{"compound": "triclinic Nd₄PdO₇(31̄0) slab", "space_group": "#2", "system": "O termination above O, Nd₃Pd₂O₅ (out of Nd₆Pd₂O₁₀), Nd, O and O, from the bulk band edges", "method": "DFT (r2SCAN)", "remark": "4f levels left out", "electron affinity χ [eV]": 3.3}
{"compound": "B4C", "space_group": "Cm", "system": "(001) surface, ending in 2 B over 2 B, 2 B and B, from the bulk band edges", "method": "hybrid DFT (HSE06)", "electron affinity χ [eV]": 2.8}